Calculated properties

B19 MoRh (No. 51)
functional: r²SCAN
density: 11.40 g/cc
E_compound − E_competing phases: 0 meV per atom
atomization energy per atom: 5.73 eV atom⁻¹
density of states at the Fermi level: 0.74 per eV per atom

Y2InGa3O9 (No. 185), temperature: 300
functional: r²SCAN
κL,c(300 K) from DFT (r2SCAN) + phonon BTE: 12.98 W/m·K

Li2MgSnTe4 (No. 82), (103) surface plane
functional: r2SCAN+rVV10
E_surf: 0.5 J/m^2

Ba4SrO4 (No. 166)
functional: r²SCAN
magnetic moment: 0.0 μB per atom